Computed values

crystal & system & method & remark & result \\
\hline
SiClCH2CHCH2 surface species on NiSi(010) with Ni and Si in the outermost layer (axis lengths b < a < c) & - & optB88-vdW//rev-vdW-DF2 & the same calculation in rev-vdW-DF2 missed its lab check & formation energy with CH$_{4}$(g), SiH$_{4}$(g), HCl(g) and H$_{2}$(g) as reference species -0.18 eV \\
CH3CH2CH2CH2 adsorbed on Al/Ru-terminated RuAl(110) & - & r2SCAN+rVV10//rev-vdW-DF2 & the same calculation in rev-vdW-DF2 missed its lab check; the slab's lower magnetic state isn't used & E$_{form}$ using CH$_{4}$ gas and H$_{2}$ gas as references 1.92 eV \\
interstitial oxygen in amorphous indium gallium zinc oxide (In:Ga:Zn = 2:1:3) & at a site where it rests at charge 0 as a peroxide ion, with O bonded to Zn at 1.95 Å, Zn at 2.13 Å, In at 2.24 Å, and O bonded to Zn at 2.02 Å, Ga at 2.16 Å, Zn at 2.47 Å, Fermi level at the conduction band minimum, against ½O2 & DD-PBE0 & a learned potential made the glass; not checked against measurements, and a related check on crystals missed; one site in one model & defect formation energy, q = -2 -1.51 eV \\
substitutional N on an O site near the amorphous Al$_{2}$O$_{3}$/amorphous InGa$_{3}$Zn$_{2}$O$_{8}$ interface & 6.3 Å into the amorphous InGa3Zn2O8 from interface 1, at a site bonded to 1 Ga + 2 In + 1 Zn, Fermi level at the VBM of amorphous InGa3Zn2O8, against N2 molecules and O2 molecules & HSE06 hybrid DFT & one site in one model; includes a wider rearrangement of the stack; its depth differs with its charge; not checked against measurements & formation energy (q = +2) 0.31 eV \\
CCHCC adsorbed on Si-terminated HfSi(210) (axes b < c < a) & - & rev-vdW-DF2 & this method missed its lab check & E$_{form}$ using CH$_{4}$ gas and H$_{2}$ gas as references 5.86 eV \\
C$_{2}$H$_{5}$(ads) on Ir(111) precovered with cyclopentadienyl (Cp) groups at 1.9 per nm² & in-plane cell area 1.61 nm² & rev-vdW-DF2 & this method missed its lab check on clean surfaces; the layer has a lower arrangement that the search missed & E$_{form}$ using CH$_{4}$ gas and H$_{2}$ gas as references 0.77 eV \\
interstitial H in amorphous InGaZnO4 & mean over 7 sites with 2 In + 1 Ga around the hydroxyl's O, Fermi level at the conduction band minimum, against ½H2 & HSE06 hybrid DFT & a learned potential made the glass; not checked against measurements & defect formation energy, q = +1 -0.58 eV \\
O vacancy in amorphous In–Ge–O with a cation ratio In:Ge of 5:1 & average over 7 sites with 2 In + 1 Ge around the O site, E$_{F}$ at the CBM, relative to ½O$_{2}$ & HSE06 hybrid DFT & a learned potential made the glass; not checked against measurements & defect formation energy, q = +2 2.35 eV \\
SiHI$_{2}$ adsorbed on the Cl-precovered (8.1 nm⁻²), Si-terminated (112) surface of tetragonal MoSi$_{2}$ & in-plane cell area 1.24 nm² & r2SCAN+rVV10//rev-vdW-DF2 & the same calculation in rev-vdW-DF2 missed its lab check on clean surfaces; the surface itself rearranges; the layer rearranges into a higher form than its reference, and a lower one may exist; the layer has a lower arrangement that the search missed; may include a further rebuilding of the surface & formation energy referenced to gas-phase HI, SiH$_{4}$ and H$_{2}$ -0.95 eV \\
atomic H on the (100) facet of CoSi with mixed Co/Si termination in the presence of 1.9 Cp ligands per square nanometre & in-plane cell area 1.56 nm² & r2SCAN+rVV10//rev-vdW-DF2 & the same calculation in rev-vdW-DF2 missed its lab check on clean surfaces; the slab's lower magnetic state isn't used & ΔE$_{form}$, H$_{2}$(g) reference -0.34 eV \\
O_i near the a-Al$_{2}$O$_{3}$/a-In$_{3}$GaZn$_{2}$O$_{8}$ interface & 2.5 Å into the amorphous In3GaZn2O8 from interface 2, bonded to 1 Ga + 2 In + 1 Zn at charge +1, bonded to 3 In + 1 Zn at charge -2, Fermi level at the VBM of amorphous In3GaZn2O8, against O2 molecules & HISS & one site in one model; not checked against measurements & formation energy (q = 0) 0.91 eV; formation energy (q = -2) 5.72 eV \\
CH3CH(CH3)N adsorbed on Al-terminated Ni2Al3(10-11) & - & RPBE//rev-vdW-DF2 & the same calculation in rev-vdW-DF2 missed its lab check & formation energy referenced to gas-phase CH$_{4}$, NH$_{3}$ and H$_{2}$ 1.94 eV \\
Rh(CH3C(O)CHC(CH2)O)(acac) adsorbed on Rh(100) & acac: acetylacetonate & rev-vdW-DF2 & this method missed its lab check & energy of formation from Rh(s), CH$_{4}$(g), H$_{2}$O(g) and H$_{2}$(g) 8.51 eV \\
interstitial oxygen in amorphous indium gallium zinc oxide (In:Ga:Zn = 3:1:2) & site whose q = 0 optimized structure is a peroxide, cation distances 1.93 Å (Zn) and 2.44 Å (In) for one O, 2.27, 2.31 and 2.32 Å (all In) for the other, n-type limit with E$_{F}$ at the CBM, ½O$_{2}$ reservoir & r2SCAN meta-GGA & a learned potential made the glass; not checked against measurements, and a related check on crystals missed; one site in one model; includes a lasting rearrangement of the glass & defect formation energy, q = -2 -0.88 eV \\
NH$_{2}$NH on the (110) surface of molybdenum precovered with 1.8 CH$_{2}$CHCHCH$_{2}$ species per nm² & in-plane cell area 1.12 nm² & RPBE//rev-vdW-DF2 & the same calculation in rev-vdW-DF2 missed its lab check on clean surfaces; the layer has a lower arrangement that the search missed & E$_{form}$ using NH$_{3}$ gas and H$_{2}$ gas as references 0.99 eV; weakening of adsorption relative to the clean surface (positive if weaker) 0.43 eV \\
atomic H on mixed-terminated (Al/Co) CoAl(110) precovered with 6.6 CH$_{3}$ species per nm² & in-plane cell area 0.91 nm² & RPBE//rev-vdW-DF2 & the same calculation in rev-vdW-DF2 missed its lab check on clean surfaces & ΔE$_{form}$, H$_{2}$(g) reference -0.36 eV; weakening of adsorption relative to the clean surface (positive if weaker) 0.24 eV \\